Compound & Symmetry & Theory & Elastic Debye temperature [K] \\
\hline
monoclinic InTlK₂Sb₂ & Cm, monoclinic & r2SCAN meta-GGA & 128.2 \\